{"compound": "Zr2ZnAl", "space_group": "I4/mmm", "method": "PET-OMat-S (machine-learned potential)", "ΔHf [eV atom⁻¹]": -0.35}